Q: What does hybrid DFT (HSE06) give for AgZnGaS3 (Cm, #8)?
A: The shortest Zn–neighbor distance in the first coordination shell is 2.306 Å and the maximum first-shell bond length around zinc is 2.407 Å.

Q: What does hybrid DFT (HSE06) give for ZnCdGe2P2As2 (C2, #5)?
A: The shortest Zn–neighbor distance in the first coordination shell is 2.423 Å and the maximum first-shell bond length around zinc is 2.479 Å.

Q: What does r²SCAN+rVV10 give for MgZn2Cl6 (C2/m, #12)?
A: The shortest Zn–neighbor distance in the first coordination shell is 2.447 Å and the maximum first-shell bond length around zinc is 2.463 Å.

Task: estimate the DFT (r2SCAN) result for ZnCdSn4O6 (Pm, #6).
Answer: shortest Zn–neighbor distance in the first coordination shell 1.918 Å and maximum first-shell bond length around zinc 2.086 Å